Computed values

When the etch step (*O)SiF3 + ClF3(g) → *OClF2 + SiF4(g) (ClF3 breaking the last Si-O back bond; once the site has reacted with 2 HF) on low-cristobalite SiO₂(101) surface with 4.9 F per 100 Å² (1.63 nm² surface cell) is calculated with HSE06-D3(BJ)//r2SCAN+rVV10 (remark: r2SCAN+rVV10 missed its lab check on barriers; a higher saddle may lie on the way; a lower path may exist; other bonds change too; the saddle may be that of another motion), the activation barrier (from the adsorbed state) is 1.25 eV, the transition-state energy (relative to the separated reactants) is 0.88 eV, the reverse barrier (from the adsorbed products) is 1.16 eV and the overall barrier (largest rise from any state to a later one, desorption included) is 1.25 eV.

We ran RPBE//r2SCAN+rVV10 on the etch step (*Si)2(*SiI)SiI + H2O(g) + H2O(g) → (*Si)2(*SiI)Si(OH) + HI(g) + H2O(g) (H2O replacing I, with a second H2O as the proton's relay) on Si(100)-(2×1), with one I on each dimer atom (1.18 nm² cell) (remark: r2SCAN+rVV10 missed its lab check on barriers; a higher saddle may lie on the way; includes the strain of a crowded layer) and found that its activation barrier (from the adsorbed state) is 1.77 eV and its transition-state energy (relative to the separated reactants) is 1.64 eV.

When the reaction MeOH → OMe* + H* (dissociative adsorption) on clean GaAs(110) (1.35 nm² surface cell) is calculated with r2SCAN+rVV10 (remark: this method missed its lab check on barriers), the activation barrier (from the adsorbed state) is 1.50 eV, the transition-state energy (relative to the separated reactants) is 0.49 eV and the reverse barrier is 0.56 eV.

We ran HSE06-D3(BJ)//r2SCAN+rVV10 on the etch step *Ga + *NH2 + HCl(g) + H2O(g) → *Ga-Cl + H2O(g) + NH3(g) (HCl turning NH2 into NH3, with H2O as the proton's relay) on GaN(10-10), with one NH2 on each top Ga and one H on each top N (0.99 nm² cell) (remark: not checked against measurements; a higher saddle may lie on the way; a lower path may exist; the saddle covers only a later part of the step) and found that its activation barrier (from the start of the path) is 1.20 eV and its transition-state energy (relative to the separated reactants) is -0.99 eV.

We ran r2SCAN+rVV10 on the reaction H2O(g) → OH* + H* (dissociative adsorption; OH goes to the In atom and H to the P atom) at two bonded surface atoms (bare In and bare P) on clean InP(111)A-2×2 (1.80 nm² cell) (remark: this method missed its lab check on barriers) and found that its activation barrier (from the adsorbed state) is 1.10 eV, its transition-state energy (relative to the separated reactants) is 0.54 eV and its reverse barrier is 0.87 eV.

We ran RPBE//r2SCAN+rVV10 on the reaction Si2H5* → SiH* + SiH4(g) (elimination from an adsorbed fragment; the group's SiH3 leaves with one of its own H atoms) at the two atoms of one dimer (Ge-Si2H5 and Ge-H) on Si(001)-(2×1):H surface, apart from the reacting sites (2.36 nm² surface cell) (remark: not checked against measurements) and found that its activation barrier (largest rise from a minimum to a saddle) is 1.80 eV.

When the ligand transfer F* + SiBr4 → Br* + SiFBr3, which hands Br to a top Al atom (originally bonded to 6 F) on α-AlF₃(01-12) at its sixfold-coordinated site (1.92 nm² surface cell) is calculated with HSE06-D3(BJ)//r2SCAN+rVV10 (remark: r2SCAN+rVV10 missed its lab check on barriers; the saddle may be that of another motion), the activation barrier (from an intermediate) is 0.30 eV, the transition-state energy (relative to the separated reactants) is -0.39 eV and the reverse barrier (from the adsorbed products) is 0.38 eV.

We ran r2SCAN+rVV10 on the reaction I* + H* → HI(g) (recombinative desorption) at the two atoms of one dimer (Ge-I and Ge-H) on Ge(001)-(2×1):Cl surface, apart from the reacting sites (2.56 nm² surface cell) (remark: this method missed its lab check on barriers; the saddle covers only part of the step) and found that its activation barrier is 1.55 eV, its reverse barrier (from the adsorbed products) is 0.22 eV and its overall barrier (largest rise from any state to a later one, desorption included) is 2.29 eV.

We ran HSE06-D3(BJ)//r2SCAN+rVV10 with a ωB97M-V cluster correction on the etch step (*N)2(*NH)TiF + HF(g) + H2O(g) → (*N)2TiF2···*NH2 + H2O(g) (HF adding across the Ti-N back bond (to *NH), with H2O as the proton's relay; Ti in place of the reacting Si atom) on β-Si₃N₄(0001) slab capped with 6.0 NH₂/nm² and 6.0 NH/nm² (1.50 nm² surface cell) (remark: r2SCAN+rVV10 missed its lab check on barriers; a lower path may exist) and found that its activation barrier (from the adsorbed state) is 1.13 eV.

We ran ωB97M-V//r2SCAN+rVV10 on the ligand transfer F* + GaCl3 → Cl* + GaFCl2, which hands Cl to a top Zn atom (originally bonded to 5 F) on (110) ZnF₂ surface (1.65 nm² surface cell) (remark: r2SCAN+rVV10 missed its lab check on barriers; no saddle was found) and found that its activation barrier (from the adsorbed state) is 2.11 eV.

When the reaction In-O + NH3 → In-NH2 + H-O of one molecule with one In-O bond in amorphous In2O3 (at one 2.21 Å bond picked for a low transition state, with the attacked In bonded to 5 O, and the leaving O to 4 In at angles of 86°, 94° and 146° to the bond) is calculated with rev-vdW-DF2 on r2SCAN+rVV10 geometries (remark: barely checked against measurements; a learned potential made the glass; other bonds change too; probably about 0.2 eV too low, to judge by coupled cluster on molecules; the search is unsure in glasses with a metal), the activation barrier (from the molecule's lowest state beside the bond) is 0.37 eV.

We ran HSE06-D3(BJ)//r2SCAN+rVV10 on the etch step (*Si)3CH + NF2(g) → (*Si)3C• + NHF2(g) (NF2• taking H) on 4H-SiC(000-1) with a monolayer of H (one on each outermost C atom) (0.98 nm² surface cell) (remark: this method missed its lab check on barriers; its electronic state is in doubt; on the hexagonally stacked one of this polytype's two terraces; semilocal DFT tends to lower or remove radicals' barriers) and found that its activation barrier (from the adsorbed state) is 0.89 eV and its overall barrier (largest rise from any state to a later one, desorption included) is 1.27 eV.

We ran HSE06-D3(BJ)//r2SCAN+rVV10 on the reaction NH2* + H* → NH* + H2(g) (elimination from an adsorbed fragment; the group's H leaves with the other site's H, and its N atom bonds to that site) at two bonded surface atoms (In-NH2 and N-H) on InN (10-10) surface, otherwise clean (1.61 nm² surface cell) (remark: not checked against measurements; a higher saddle may lie on the way; the surface rearranged as it relaxed) and found that its activation barrier is 4.10 eV and its reverse barrier (from an intermediate) is 1.32 eV.

We ran r2SCAN+rVV10 on the ligand transfer O* + Hacnac → O-H* + acnac* (acnac = 4-iminopent-2-en-2-olate), which hands acnac to a top Hf atom (originally bonded to 6 O) on pristine monoclinic HfO₂(-111) (1.31 nm² surface cell) (remark: not checked against measurements; the barrier may be largely the molecule's release from another site) and found that its activation barrier (from the adsorbed state) is 0.40 eV, its transition-state energy (relative to the separated reactants) is -1.82 eV and its reverse barrier is 0.47 eV.

When the reaction OMe* → H2C=O* + H* (ligand's decomposition on a metal; following MeOH → OMe* + H) on bare Al(111) surface (1.10 nm² surface cell) is calculated with rev-vdW-DF2//r2SCAN+rVV10, the activation barrier is 1.86 eV and the reverse barrier is 1.03 eV.

We ran rev-vdW-DF2 on r2SCAN+rVV10 geometries on the reaction Si-O + NH3 → Si-NH2 + H-O of one molecule with one Si-O bond in amorphous HfSiO4 (at one 1.62 Å bond picked as typical, with the attacked Si bonded to 4 O, and the leaving O to 2 Si at an angle of 138° to the bond) (remark: barely checked against measurements; a learned potential made the glass; other bonds change too; probably about 0.2 eV too low, to judge by coupled cluster on molecules; the search is unsure in glasses with a metal; includes the molecule's move from another atom, where it may react more easily) and found that its activation barrier (from the molecule's lowest state beside the bond) is 2.24 eV.

When the reaction Si2H6(g) → SiH3* + SiH3* (dissociative adsorption; SiH3 goes to the In atom and SiH3 to the As atom) at two bonded surface atoms (bare In and bare As) on adsorbate-free InAs(110) (1.57 nm² surface cell) is calculated with HSE06-D3(BJ)//r2SCAN+rVV10 (remark: r2SCAN+rVV10 missed its lab check on barriers), the activation barrier (from the adsorbed state) is 1.42 eV, the transition-state energy (relative to the separated reactants) is 0.65 eV, the reverse barrier is 1.84 eV and the overall barrier (largest rise from any state to a later one) is 1.42 eV.